Calculated properties

As on Si's site next to interstitial C in 4H-SiC [P63mc] (4H polytype, charge 0, spin 1/2, on the hexagonal site of Si, about Cs symmetry, nucleus: C with 1 C at 1.40 Å and 3 Si at 1.83 to 1.88 Å, 1.4 Å from the atom with the most spin) was studied in r2SCAN on HSE06 geometries, where its net unpaired spin inside the atomic Voronoi polyhedron equals 0.126 electrons. Within DFT-HSE06, the complex formed by substitutional gold and substitutional nitrogen in diamond cubic silicon (charge -1, spin 1/2, about Cs symmetry, nucleus: Si with 4 Si at 2.35 to 2.37 Å, 3.78 Å from the atom with the most spin, mean of 2 alike) is found to have a net unpaired spin inside the atomic Voronoi polyhedron of 0.045 electrons, a PAW-sphere s spin population of the atom of 0.003 electrons, a p-projected spin magnetization within the atom's PAW sphere of 0.009 electrons and a d-orbital spin population in the atom's PAW sphere of 0.004 electrons. A substitutional iron impurity at the silicon site in orthorhombic disilicon dinitride oxide [Cmc2₁] (charge +1, spin 3/2, about C1 symmetry, nucleus: Si with 1 O at 1.61 Å and 3 N at 1.71 to 1.75 Å, 3.04 Å from the atom with the most spin) was studied in DD-PBE0 on HSE06 geometries (remark: the ground state is unsure), where its net unpaired spin inside the atomic Voronoi polyhedron equals 0.013 electrons. Within r2SCAN on HSE06 geometries, the complex formed by a substitutional nitrogen impurity at the oxygen site and hydrogen in an interstitial position in monoclinic hafnium oxide (charge +1, spin 1/2, on the O site with 3 Hf at a mean 2.08 Å, about C1 symmetry, nucleus: N with 1 H at 1.03 Å and 3 Hf at 2.17 to 2.50 Å, part of the defect and with the most spin) (remark: this charge is never the stable one) is found to have a net unpaired spin inside the atomic Voronoi polyhedron of 0.688 electrons. Within r2SCAN on HSE06 geometries, a substitutional aluminum impurity at the silicon site in low quartz (silica) (charge +1, spin 1, about C2 symmetry, nucleus: Si with 4 O at 1.59 to 1.69 Å, 1.69 Å from the atom with the most spin, mean of 2 alike) (remark: HSE06, which gave the structure, may spread the hole too far) is found to have a net unpaired spin inside the atomic Voronoi polyhedron of -0.014 electrons. A divacancy (V2) in diamond-cubic germanium (at the measured lattice, charge -3, spin 1/2, about C1 symmetry, nucleus: Ge with 3 Ge at 2.49 to 2.52 Å, with the most spin) was studied in r2SCAN on HSE06 geometries (remark: probably depends on the cell's size; sensitive to the k-mesh), where its net unpaired spin inside the atomic Voronoi polyhedron equals 0.156 electrons. The complex formed by a silicon antisite on the nitrogen site and hydrogen in an interstitial position in beta-silicon nitride [P6₃/m] (charge -1, spin 1/2, on the N site with 3 Si at a mean 1.74 Å, about C1 symmetry, nucleus: Si with 3 N at 1.77 to 1.78 Å and 1 Si at 2.22 Å, 2.22 Å from the atom with the most spin) was studied in DD-PBE0 on HSE06 geometries (remark: this charge is never the stable one), where its net unpaired spin inside the atomic Voronoi polyhedron equals 0.205 electrons. Within DFT-HSE06, the complex formed by a substitutional aluminum impurity at the gallium site and fluorine in an interstitial position in monoclinic IGZO [P2/m] (Ga and Zn ordered in rows, charge 0, spin 1/2, about C1 symmetry, nucleus: In with 6 O at 2.14 to 2.25 Å, 4.94 Å from the atom with the most spin) is found to have a net unpaired spin inside the atomic Voronoi polyhedron of 0.000 electrons. Within DD-PBE0 on HSE06 geometries, the complex formed by a substitutional nitrogen impurity at the oxygen site and a lanthanum-site vacancy in hexagonal lanthanum oxide [P3̄m1] (charge +1, spin 1/2, on the O site with 4 La at a mean 2.39 Å, about C1 symmetry, nucleus: La with 7 O at 2.36 to 2.67 Å, 3.93 Å from the atom with the most spin) is found to have a net unpaired spin inside the atomic Voronoi polyhedron of 0.005 electrons. F on O's site next to a vacancy of O in HfZrO4 [Pc] (polar orthorhombic phase, Hf and Zr in alternate (001) planes, charge 0, spin 1/2, on the O site with 2 Hf and 1 Zr at a mean 2.11 Å and the O site with 2 Hf and 2 Zr at a mean 2.19 Å, about C1 symmetry, nucleus: Zr with 6 O at 2.07 to 2.25 Å, with the most spin) was studied in r2SCAN on HSE06 geometries, where its net unpaired spin inside the atomic Voronoi polyhedron equals 0.188 electrons. A silicon-site vacancy in zincblende SiGe (an ordered alloy, charge -3, spin 1/2, about C2v symmetry, nucleus: Si with 4 Ge at 2.40 to 2.42 Å, 6.32 Å from the atom with the most spin, mean of 2 alike) was studied in DD-PBE0 on HSE06 geometries, where its net unpaired spin inside the atomic Voronoi polyhedron equals 0.016 electrons.